DFT results

formula & case & method & remark & ⟨ICOHP⟩ of intact Ga–As back bonds, before modification, surface Ga sites taking up 1 added Br [eV] & bond-averaged ICOHP for intact back bonds from surface Ga with 1 added Br to neighboring As, after modification [eV] \\
\hline
bare GaAs(110) following bromine adsorption, 11.8 × 10¹⁴ cm⁻² Br added & 1.35 nm² surface cell & r2SCAN+rVV10 & a rebuilt layer, which a real surface needn't reach; from a provisional projection & -5.01 & -5.10 \\